Computed values

Mn2CoO6 in C2/m
functional: rVV10
remark: not the ground state
total magnetic moment per atom: 0.73 μB per atom

Fe5SbAs3 in Imm2
functional: PBEsol
total magnetic moment per atom: 0.77 μB per atom

Fe3B2 in P4/mbm, (101) surface, 7.5 Å film
functional: r2SCAN
total magnetic moment per atom: 1.46 μB per atom

rock-salt chromium nitride, (001) face, film 6.1 angstroms in thickness
functional: HSE06
remark: not the ground state
total magnetic moment per atom: 1.50 μB per atom

Cr2Cu2SbS6 in C2/m
functional: r2SCAN+rVV10
total magnetic moment per atom: 0.45 μB per atom

Fe5Ir in P4/mmm
functional: optB88-vdW
total magnetic moment per atom: 2.24 μB per atom

CoPdNi2 in P3m1, (11-20) face, film 6.4 angstroms in thickness
functional: PBEsol
total magnetic moment per atom: 0.91 μB per atom

DyIr2Si2 in I4/mmm
functional: r2SCAN+SOC
total magnetic moment per atom: 0.94 μB per atom

CuCrSnSe4 in Imma
functional: GAM
total magnetic moment per atom: 0.43 μB per atom

MoRhCo2 in P3m1, (11-20) face, film 8.0 angstroms in thickness
functional: LDA
total magnetic moment per atom: 0.80 μB per atom

L12 MnPt3 in Pm-3m, (311) face, film 5.8 angstroms in thickness
functional: r2SCAN
total magnetic moment per atom: 1.25 μB per atom

V4AgS8 in I-4m2, (001) face, film 14.4 angstroms in thickness
functional: PBEsol
total magnetic moment per atom: 0.24 μB per atom

V2CrCo in P4/mmm
functional: r2SCAN
remark: doubtful
total magnetic moment per atom: 0.27 μB per atom

Y2V2O7 in C2/m, (110) face, film 5.3 angstroms in thickness
functional: PBEsol
total magnetic moment per atom: 0.18 μB per atom

YTiF6 in Fm-3m, (001) face, film 4.1 angstroms in thickness
functional: r2SCAN
total magnetic moment per atom: 0.12 μB per atom

RuPt3, (110) thin film, film thickness ~10 Å, {100}-oriented with respect to the parent cubic axes, Au in place of the outermost Pt
functional: PBEsol
total magnetic moment per atom: 0.17 μB per atom

ZrVTe4 in P2/m
functional: rVV10
total magnetic moment per atom: 0.23 μB per atom

HCoOCl in P63mc
functional: r2SCAN
total magnetic moment per atom: 0.75 μB per atom

Ti4RuCoCu2 in P4mm, (110) face, film 6.5 angstroms in thickness
functional: PBEsol
total magnetic moment per atom: 0.04 μB per atom

PtNi2, (010) thin film, about 11 Å thick, with palladium in place of the outermost nickel
functional: PBEsol
total magnetic moment per atom: 0.54 μB per atom

zircon gadolinium vanadate, (100) face, film 7.2 angstroms in thickness
functional: HSE12s
total magnetic moment per atom: 1.17 μB per atom

MnSnSb2O8 in Cmmm, (010) face, film 3.4 angstroms in thickness
functional: HSE06
remark: not the ground state
total magnetic moment per atom: 0.25 μB per atom

FePtMn2Ni4 in Amm2
functional: MVS
total magnetic moment per atom: 1.70 μB per atom

potassium manganese fluoride, (100) thin film, thickness t ≈ 9 Å
functional: r2SCAN
remark: not the ground state
total magnetic moment per atom: 1.00 μB per atom

Fe4CoAl2 in R-3m
functional: LDA
total magnetic moment per atom: 0.99 μB per atom

Ce2Pd4CuGa3 in P-4m2
functional: PBEsol
total magnetic moment per atom: 0.15 μB per atom

Ru2CoNi2Al3 in R3m, (11-20) face, film 8.2 angstroms in thickness
functional: PBEsol
total magnetic moment per atom: 0.31 μB per atom

Co2Ni3Al2 in C2/m
functional: HSE06
remark: doubtful: the cells may be in different spin or electronic states, so their differences needn't come from the stated change
total magnetic moment per atom: 0.66 μB per atom

VRe2O8 in P-3m1
functional: rev-vdW-DF2
total magnetic moment per atom: 0.19 μB per atom

Zr2Sn2FeCo in P4212
functional: r2SCAN
total magnetic moment per atom: 0.28 μB per atom

FeRh3Al2 in P4/mmm
functional: BEEF-vdW
total magnetic moment per atom: 0.67 μB per atom

PuSi in Pnma, (001) surface, 5.6 Å film
functional: GAM
total magnetic moment per atom: 3.08 μB per atom